compound & space group & method & mean density of states in a window of roughly ±0.2 eV centred on E_F [states/eV per atom] \\
\hline
HfNb2VC4 & R3m & AM05 & 0.412 \\